PdFr2F6 [Fm-3m]; r2SCAN meta-GGA; elastic stiffness c44 6.70 GPa; ν_VRH 0.336; longitudinal sound velocity v_l (polycrystalline) 2.159 km s⁻¹; polycrystalline transverse sound velocity 1.074 km s⁻¹; Θ_D (elastic) 129.1 K
SnCo4 [R-3m]; r2SCAN meta-GGA; elastic stiffness c44 57.38 GPa; largest local magnetic moment (spin contribution) 2.136 μ_B
Ag2AuSn [P4/mmm]; MACE-MPA-0 (machine-learned potential); elastic stiffness c44 9.66 GPa; ν_VRH 0.425; longitudinal sound velocity v_l (polycrystalline) 2.812 km s⁻¹; polycrystalline transverse sound velocity 1.016 km s⁻¹; Θ_D (elastic) 127.4 K
InNi2Pt [I-4m2]; MACE-MPA-0 (machine-learned potential); elastic stiffness c44 64.43 GPa; ν_VRH 0.365; longitudinal sound velocity v_l (polycrystalline) 4.303 km s⁻¹; polycrystalline transverse sound velocity 1.984 km s⁻¹; Θ_D (elastic) 274.1 K
PdErO2 [R-3m]; SevenNet-0 (machine-learned potential); elastic stiffness c44 12.24 GPa; ν_VRH 0.396; longitudinal sound velocity v_l (polycrystalline) 4.399 km s⁻¹; polycrystalline transverse sound velocity 1.827 km s⁻¹; Θ_D (elastic) 243.5 K
Rb3VSeTe3 [R3m], on the lattice of Rb3NbSeTe3; r2SCAN meta-GGA; elastic stiffness c44 4.63 GPa
La2PO2 [I4/mmm]; PET-OMat-S (machine-learned potential); elastic stiffness c44 13.23 GPa; ν_VRH 0.342; longitudinal sound velocity v_l (polycrystalline) 4.184 km s⁻¹; polycrystalline transverse sound velocity 2.051 km s⁻¹; Θ_D (elastic) 248.9 K
IrSi [P63/mmc]; PET-MAD-S 1.6 (machine-learned potential); elastic stiffness c44 169.8 GPa; ν_VRH 0.323; longitudinal sound velocity v_l (polycrystalline) 5.216 km s⁻¹; polycrystalline transverse sound velocity 2.666 km s⁻¹; Θ_D (elastic) 360.6 K
AlPt4 [I4/m]; PET-OMat-S (machine-learned potential); elastic stiffness c44 56.40 GPa; ν_VRH 0.412; longitudinal sound velocity v_l (polycrystalline) 3.949 km s⁻¹; polycrystalline transverse sound velocity 1.531 km s⁻¹; Θ_D (elastic) 208.0 K
SnTa2 [P63/mmc]; SevenNet-0 (machine-learned potential); elastic stiffness c44 7.57 GPa; ν_VRH 0.441
CuMgSSe [R3m]; SevenNet-0 (machine-learned potential); elastic stiffness c44 7.26 GPa; ν_VRH 0.416; longitudinal sound velocity v_l (polycrystalline) 4.179 km s⁻¹; polycrystalline transverse sound velocity 1.586 km s⁻¹; Θ_D (elastic) 190.6 K
Zr2PtNi3Si4 [P-4m2]; PET-OMat-S (machine-learned potential); elastic stiffness c44 76.88 GPa; ν_VRH 0.344; longitudinal sound velocity v_l (polycrystalline) 5.645 km s⁻¹; polycrystalline transverse sound velocity 2.754 km s⁻¹; Θ_D (elastic) 379.4 K
LuAg2 [P6/mmm]; PET-MAD-S 1.6 (machine-learned potential); elastic stiffness c44 17.78 GPa; ν_VRH 0.369; longitudinal sound velocity v_l (polycrystalline) 3.207 km s⁻¹; polycrystalline transverse sound velocity 1.462 km s⁻¹; Θ_D (elastic) 178.9 K
FeAg8 [I4/mmm]; SevenNet-0 (machine-learned potential); elastic stiffness c44 21.37 GPa; ν_VRH 0.423; longitudinal sound velocity v_l (polycrystalline) 3.456 km s⁻¹; polycrystalline transverse sound velocity 1.263 km s⁻¹; Θ_D (elastic) 164.0 K
Ni3Ba [R-3m]; MACE-MPA-0 (machine-learned potential); elastic stiffness c44 12.63 GPa; ν_VRH 0.293; longitudinal sound velocity v_l (polycrystalline) 4.140 km s⁻¹; polycrystalline transverse sound velocity 2.240 km s⁻¹; Θ_D (elastic) 273.7 K
AlIn6Sb7 [R3]; DFT (PBEsol); elastic stiffness c44 18.25 GPa; ν_VRH 0.295; empirically estimated Vickers hardness 3.110 GPa; longitudinal sound velocity v_l (polycrystalline) 3.590 km s⁻¹; polycrystalline transverse sound velocity 1.935 km s⁻¹; Θ_D (elastic) 198.9 K
Hg4CdSe5 [I-4]; r2SCAN meta-GGA; elastic stiffness c44 21.15 GPa; ν_VRH 0.374; longitudinal sound velocity v_l (polycrystalline) 3.057 km s⁻¹; polycrystalline transverse sound velocity 1.371 km s⁻¹; Θ_D (elastic) 149.0 K
CdHg3Se2Te2 [R3m]; PET-OMat-S (machine-learned potential); elastic stiffness c44 12.08 GPa; ν_VRH 0.331; longitudinal sound velocity v_l (polycrystalline) 2.812 km s⁻¹; polycrystalline transverse sound velocity 1.413 km s⁻¹; Θ_D (elastic) 146.1 K
Co6ZrSi4 [P-6m2]; PET-OMat-S (machine-learned potential); elastic stiffness c44 133.6 GPa; ν_VRH 0.265; longitudinal sound velocity v_l (polycrystalline) 7.106 km s⁻¹; polycrystalline transverse sound velocity 4.021 km s⁻¹; Θ_D (elastic) 582.2 K
In6P3AsSb2 [P3m1]; r2SCAN meta-GGA; elastic stiffness c44 24.11 GPa; ν_VRH 0.291; empirically estimated Vickers hardness 4.091 GPa; longitudinal sound velocity v_l (polycrystalline) 4.197 km s⁻¹; polycrystalline transverse sound velocity 2.280 km s⁻¹; Θ_D (elastic) 245.9 K
FeBi2PbO6 [R3], R3 order with 29% unlike pairs; PET-OMat-S (machine-learned potential); elastic stiffness c44 30.10 GPa; largest normal-mode wavenumber at the simulation cell's Brillouin-zone center 563.4 1/cm; configurational energy relative to the ordered R3 structure containing 100% unlike pairs -22.54 meV atom⁻¹; ν_VRH 0.344; longitudinal sound velocity v_l (polycrystalline) 3.848 km s⁻¹; polycrystalline transverse sound velocity 1.875 km s⁻¹
TiFe2Sn [P4/mmm]; rVV10; elastic stiffness c44 109.0 GPa; ν_VRH 0.260; longitudinal sound velocity v_l (polycrystalline) 6.189 km s⁻¹; polycrystalline transverse sound velocity 3.527 km s⁻¹; Θ_D (elastic) 483.6 K
NiRu2Ti [P4/mmm]; MACE-MPA-0 (machine-learned potential); elastic stiffness c44 126.6 GPa; ν_VRH 0.334; longitudinal sound velocity v_l (polycrystalline) 5.578 km s⁻¹; polycrystalline transverse sound velocity 2.788 km s⁻¹; Θ_D (elastic) 392.0 K
Ta3Zr [Fm-3m], at the lattice parameters of TiTa3; BEEF-vdW; elastic stiffness c44 68.42 GPa; ν_VRH 0.376; longitudinal sound velocity v_l (polycrystalline) 4.419 km s⁻¹; polycrystalline transverse sound velocity 1.967 km s⁻¹; Θ_D (elastic) 252.2 K
Sn5Co4Fe [P4/mmm]; PET-OMat-S (machine-learned potential); elastic stiffness c44 16.96 GPa; ν_VRH 0.414; longitudinal sound velocity v_l (polycrystalline) 3.919 km s⁻¹; polycrystalline transverse sound velocity 1.503 km s⁻¹; Θ_D (elastic) 202.9 K
Cu2CoSc3 [P4/mmm]; PET-OMat-S (machine-learned potential); elastic stiffness c44 50.02 GPa; ν_VRH 0.318; longitudinal sound velocity v_l (polycrystalline) 5.280 km s⁻¹; polycrystalline transverse sound velocity 2.730 km s⁻¹; Θ_D (elastic) 357.3 K
Ir5Cr [P-62m]; PET-OMat-S (machine-learned potential); elastic stiffness c44 119.3 GPa; ν_VRH 0.299; longitudinal sound velocity v_l (polycrystalline) 5.160 km s⁻¹; polycrystalline transverse sound velocity 2.761 km s⁻¹; Θ_D (elastic) 380.6 K
Al5PSb4 [I-4]; PET-MAD-S 1.6 (machine-learned potential); elastic stiffness c44 41.08 GPa; ν_VRH 0.263; empirically estimated Vickers hardness 4.730 GPa; longitudinal sound velocity v_l (polycrystalline) 4.966 km s⁻¹; polycrystalline transverse sound velocity 2.815 km s⁻¹; Θ_D (elastic) 309.0 K
Rb2SnSe2O8 [R-3m]; SevenNet-l3i5 (machine-learned potential); elastic stiffness c44 14.03 GPa; ν_VRH 0.305; longitudinal sound velocity v_l (polycrystalline) 3.507 km s⁻¹; polycrystalline transverse sound velocity 1.858 km s⁻¹; Θ_D (elastic) 240.4 K
HfZrPt2Pd4 [P4/mmm]; MACE-MPA-0 (machine-learned potential); elastic stiffness c44 104.7 GPa; ν_VRH 0.302; longitudinal sound velocity v_l (polycrystalline) 5.002 km s⁻¹; polycrystalline transverse sound velocity 2.665 km s⁻¹; Θ_D (elastic) 349.3 K
Pt2Co2Ir [P4/n]; MACE-MPA-0 (machine-learned potential); elastic stiffness c44 131.2 GPa; ν_VRH 0.311; longitudinal sound velocity v_l (polycrystalline) 4.888 km s⁻¹; polycrystalline transverse sound velocity 2.558 km s⁻¹; Θ_D (elastic) 355.8 K
Zr6TaSc [P-6m2]; PET-OMat-S (machine-learned potential); elastic stiffness c44 27.76 GPa; ν_VRH 0.344; longitudinal sound velocity v_l (polycrystalline) 4.392 km s⁻¹; polycrystalline transverse sound velocity 2.145 km s⁻¹; Θ_D (elastic) 253.6 K